First-principles data

amorphous InGaZnO4 with a low mass density of 4.75 g cm⁻³, O atom (neighbours Ga at 1.83 Å (which has 4 O), Ga at 1.87 Å (4 O), In at 2.36 Å (6 O)), defect-free, quenched sample 8, rearranged to a lower form, 1 eV broadening, energy scale calibrated to ZnO's measured peak
functional: LAK with a full core hole on r²SCAN geometries
remark: not checked against measurements; a learned potential made the glass
cross section at the 1st of 2 maxima in the O K-edge NEXAFS spectrum: 1.02 Mb
σ_abs at O K-edge peak 2 of 2: 0.61 Mb

amorphous In-Ga mixed oxide with a molar In-to-Ga ratio of 2:1, O atom (neighbours Ga at 1.80 Å (which has 4 O), Ga at 1.85 Å (4 O), In at 2.24 Å (6 O); 1.92 Å from the defect) at an O vacancy (charge +2; the missing O was bonded to 3 Ga; nearest metals Ga at 2.2 Å, Ga at 2.5 Å, Ga at 2.6 Å, Ga at 2.8 Å and Ga at 3.1 Å), 1 eV broadening, energy scale calibrated to ZnO's measured peak
functional: r²SCAN with a full core hole
remark: not checked against measurements; a learned potential made the glass; the structure isn't a minimum in HSE06
cross section at the 1st of 3 maxima in the O K-edge NEXAFS spectrum: 1.23 Mb
σ_abs at O K-edge peak 2 of 3: 0.72 Mb
O K-edge XAS peak height (absolute cross section, 3rd of 3 peaks): 0.46 Mb

amorphous 2:3:1 indium-gallium-zinc oxide, O atom (neighbours Ga at 1.79 Å (which has 4 O), In at 2.06 Å (6 O)), defect-free, quenched sample 2, 1 eV broadening, energy scale calibrated to ZnO's measured peak
functional: r²SCAN with a full core hole
remark: not checked against measurements; a learned potential made the glass
cross section at the 1st of 3 maxima in the O K-edge NEXAFS spectrum: 1.00 Mb
σ_abs at O K-edge peak 2 of 3: 0.76 Mb
O K-edge XAS peak height (absolute cross section, 3rd of 3 peaks): 0.30 Mb

amorphous Ga-Zn oxide (Ga:Zn = 1:5), O atom (neighbours Ga at 1.85 Å (which has 4 O), Zn at 1.91 Å (4 O), Zn at 2.04 Å (4 O), Zn at 2.09 Å (4 O)), defect-free, quenched sample 5, 1 eV broadening, energy scale calibrated to ZnO's measured peak
functional: r²SCAN with a full core hole
remark: not checked against measurements; a learned potential made the glass
cross section at the 1st of 2 maxima in the O K-edge NEXAFS spectrum: 1.11 Mb
σ_abs at O K-edge peak 2 of 2: 1.09 Mb

amorphous In-Ga mixed oxide with a molar In-to-Ga ratio of 1:2, O atom (neighbours Ga at 1.84 Å (which has 4 O), In at 2.07 Å (5 O), In at 2.16 Å (6 O)), defect-free, quenched sample 7, 1 eV broadening, energy scale calibrated to ZnO's measured peak
functional: LAK with a full core hole on r²SCAN geometries
remark: not checked against measurements; a learned potential made the glass
cross section at the 1st of 3 maxima in the O K-edge NEXAFS spectrum: 0.96 Mb
σ_abs at O K-edge peak 2 of 3: 0.83 Mb
O K-edge XAS peak height (absolute cross section, 3rd of 3 peaks): 0.67 Mb

amorphous Ga-Zn mixed oxide with a molar Ga-to-Zn ratio of 1:2, O atom (neighbours Zn at 1.89 Å (which has 4 O), Zn at 2.02 Å (4 O), Zn at 2.07 Å (4 O), Zn at 2.16 Å (4 O)), defect-free, quenched sample 7, rearranged to a lower form, 1 eV broadening, energy scale calibrated to ZnO's measured peak
functional: LAK with a full core hole on r²SCAN geometries
remark: not checked against measurements; a learned potential made the glass
cross section at the 1st of 4 maxima in the O K-edge NEXAFS spectrum: 0.98 Mb
σ_abs at O K-edge peak 2 of 4: 0.84 Mb
O K-edge XAS peak height (absolute cross section, 3rd of 4 peaks): 0.50 Mb
O K-edge XAS peak cross-section (peak 4 of 4): 0.46 Mb

amorphous In-Zn mixed oxide with a molar In-to-Zn ratio of 1:2, O atom (neighbours Zn at 1.93 Å (which has 4 O), Zn at 1.93 Å (4 O), Zn at 1.94 Å (4 O), In at 2.22 Å (6 O)), defect-free, quenched sample 3, 1 eV broadening, energy scale calibrated to ZnO's measured peak
functional: r²SCAN with half a core hole
remark: not checked against measurements; a learned potential made the glass
cross section at the 1st of 3 maxima in the O K-edge NEXAFS spectrum: 0.90 Mb
σ_abs at O K-edge peak 2 of 3: 0.97 Mb
O K-edge XAS peak height (absolute cross section, 3rd of 3 peaks): 0.57 Mb

amorphous 1:4:1 indium-gallium-zinc oxide, O atom (neighbours Ga at 1.83 Å (which has 4 O), Ga at 1.92 Å (4 O), Ga at 2.15 Å (5 O)), defect-free, quenched sample 2, 1 eV broadening, energy scale calibrated to ZnO's measured peak
functional: LAK with a full core hole on r²SCAN geometries
remark: not checked against measurements; a learned potential made the glass
cross section at the 1st of 2 maxima in the O K-edge NEXAFS spectrum: 1.05 Mb
σ_abs at O K-edge peak 2 of 2: 0.61 Mb

amorphous Ga-Zn mixed oxide with a molar Ga-to-Zn ratio of 2:1, O atom (neighbours Ga at 1.84 Å (which has 5 O), Ga at 1.88 Å (4 O), Zn at 1.96 Å (4 O)), defect-free, quenched sample 7, 1 eV broadening, energy scale calibrated to ZnO's measured peak
functional: r²SCAN with half a core hole
remark: not checked against measurements; a learned potential made the glass
cross section at the 1st of 2 maxima in the O K-edge NEXAFS spectrum: 1.14 Mb
σ_abs at O K-edge peak 2 of 2: 0.45 Mb

amorphous Ga-Zn mixed oxide with a molar Ga-to-Zn ratio of 1:1, O atom (neighbours Ga at 1.86 Å (which has 4 O), Ga at 1.90 Å (4 O), Zn at 1.93 Å (4 O)), defect-free, quenched sample 7, 1 eV broadening, energy scale calibrated to ZnO's measured peak
functional: LAK with a full core hole on r²SCAN geometries
remark: not checked against measurements; a learned potential made the glass
cross section at the 1st of 2 maxima in the O K-edge NEXAFS spectrum: 1.44 Mb
σ_abs at O K-edge peak 2 of 2: 0.91 Mb

amorphous In-Zn oxide (In:Zn = 1:1), O atom (neighbours In at 2.15 Å (which has 6 O), In at 2.15 Å (5 O), Zn at 2.19 Å (4 O), In at 2.20 Å (5 O)), defect-free, quenched sample 6, 1 eV broadening, energy scale calibrated to ZnO's measured peak
functional: LAK with a full core hole on r²SCAN geometries
remark: not checked against measurements; a learned potential made the glass
cross section at the 1st of 2 maxima in the O K-edge NEXAFS spectrum: 0.68 Mb
σ_abs at O K-edge peak 2 of 2: 0.83 Mb

amorphous Ga-Zn oxide (Ga:Zn = 5:1), O atom (neighbours Ga at 1.81 Å (which has 4 O), Ga at 1.92 Å (5 O), Zn at 2.02 Å (4 O)), defect-free, quenched sample 5, 1 eV broadening, energy scale calibrated to ZnO's measured peak
functional: r²SCAN with a full core hole
remark: not checked against measurements; a learned potential made the glass
cross section at the 1st of 3 maxima in the O K-edge NEXAFS spectrum: 0.96 Mb
σ_abs at O K-edge peak 2 of 3: 0.92 Mb
O K-edge XAS peak height (absolute cross section, 3rd of 3 peaks): 0.42 Mb